Simulation summary

amorphous In-Ga-Zn oxide (In:Ga:Zn = 1:4:1), Ga atom (bonded to 6 O; 3.63 Å from the defect) at interstitial H (charge +1; as a hydroxyl; nearest metals Ga at 2.3 Å, Zn at 2.4 Å, Zn at 2.4 Å, Ga at 2.7 Å and Ga at 3.0 Å) by HSE06 on r2SCAN geometries (remark: such values missed their lab check; a learned potential made the glass) => quadrupole interaction constant C_Q of the ⁷¹Ga nucleus 8.6 MHz
non-crystalline In-Ga oxide of metal composition In:Ga = 1:5, Ga atom (bonded to 5 O; 2.47 Å from the defect) at interstitial H (charge -1; as a hydroxyl; nearest metals Ga at 2.4 Å, Ga at 2.5 Å, Ga at 2.5 Å, Ga at 2.7 Å and Ga at 2.8 Å) by r²SCAN (remark: such values missed their lab check; a learned potential made the glass; metals trap two of the electrons, and in HSE06 such forms are almost never as stable as charge +1) => quadrupole interaction constant C_Q of the ⁷¹Ga nucleus 10.2 MHz, asymmetry parameter of the nuclear quadrupole interaction 0.36
non-crystalline In–Ga–Zn oxide with [In]:[Ga]:[Zn] = 2:3:1, Ga atom (bonded to 5 O; 3.02 Å from the defect) at interstitial H (charge -1; as H on metal; nearest metals Ga at 1.7 Å, In at 1.9 Å, Ga at 2.8 Å, Ga at 3.0 Å and Ga at 3.0 Å) by r²SCAN (remark: such values missed their lab check; a learned potential made the glass; usually not the lowest form at this charge) => quadrupole interaction constant C_Q of the ⁷¹Ga nucleus -16.6 MHz, asymmetry parameter of the nuclear quadrupole interaction 0.85
non-crystalline Ga-Zn oxide of metal composition Ga:Zn = 5:1, Ga atom (bonded to 4 O; 3.97 Å from the defect) at interstitial H (charge -1; as a hydroxyl; nearest metals Ga at 2.4 Å, Ga at 2.5 Å, Zn at 2.8 Å, Ga at 2.9 Å and Ga at 3.0 Å) by LAK on r2SCAN geometries (remark: such values missed their lab check; a learned potential made the glass; metals trap two of the electrons; includes a lasting rearrangement of the glass; the sign means little, as η is near 1) => quadrupole interaction constant C_Q of the ⁷¹Ga nucleus -8.0 MHz
non-crystalline Ga-Zn oxide of metal composition Ga:Zn = 2:1, Ga atom (bonded to 4 O; 2.94 Å from the defect) at interstitial H (charge -1; as a hydroxyl; nearest metals Ga at 2.4 Å, Zn at 2.5 Å, Zn at 2.6 Å, Zn at 2.6 Å and Ga at 2.7 Å) by LAK on r2SCAN geometries (remark: such values missed their lab check; a learned potential made the glass; metals trap two of the electrons; includes a lasting rearrangement of the glass) => quadrupole interaction constant C_Q of the ⁷¹Ga nucleus 15.3 MHz
amorphous In-Ga oxide (In:Ga = 1:2), Ga atom (bonded to 5 O; 2.64 Å from the defect) at interstitial H (charge +1; as a hydroxyl; nearest metals Ga at 2.5 Å, Ga at 2.6 Å, Ga at 2.8 Å, Ga at 2.9 Å and In at 3.1 Å) by r²SCAN (remark: such values missed their lab check; a learned potential made the glass; includes a lasting rearrangement of the glass) => quadrupole interaction constant C_Q of the ⁷¹Ga nucleus 15.5 MHz, asymmetry parameter of the nuclear quadrupole interaction 0.45
non-crystalline In–Ga–Zn oxide with [In]:[Ga]:[Zn] = 1:2:1, Ga atom (with a share of the trapped electrons; neighbours O at 1.87, 1.88 and 1.88 Å; nearest metal Ga at 2.40 Å; 2.48 Å from the defect) at an O vacancy holding one H (charge -1; as H on metal; the missing O was bonded to 1 In and 2 Ga; nearest metals Ga at 1.7 Å, Ga at 2.1 Å, Ga at 2.5 Å, In at 3.2 Å and In at 3.4 Å) by HSE06 on r2SCAN geometries (remark: such values missed their lab check; a learned potential made the glass; metals trap two of the electrons, and in HSE06 such forms are almost never as stable as charge +1; includes a lasting rearrangement of the glass) => quadrupole interaction constant C_Q of the ⁷¹Ga nucleus -15.5 MHz, asymmetry parameter of the nuclear quadrupole interaction 0.68
non-crystalline Ga-Zn oxide of metal composition Ga:Zn = 1:1, Ga atom (bonded to 4 O; 3.87 Å from the defect) at an O vacancy holding two H (charge 0; as two H on metals; the missing O was bonded to 2 Ga and 1 Zn; nearest metals Ga at 1.8 Å, Zn at 2.0 Å, Zn at 3.0 Å, Zn at 3.1 Å and Ga at 3.2 Å) by HSE06 on r2SCAN geometries (remark: such values missed their lab check; a learned potential made the glass; includes a lasting rearrangement of the glass) => quadrupole interaction constant C_Q of the ⁷¹Ga nucleus 13.4 MHz
a-Ga2O3, Ga atom (bonded to 5 O; 3.42 Å from the defect) at interstitial H (charge -1; as H on metal; nearest metals Ga at 1.7 Å, Ga at 1.8 Å, Ga at 2.6 Å, Ga at 2.9 Å and Ga at 3.2 Å) by LAK on r2SCAN geometries (remark: such values missed their lab check; a learned potential made the glass; usually not the lowest form at this charge) => quadrupole interaction constant C_Q of the ⁷¹Ga nucleus 18.2 MHz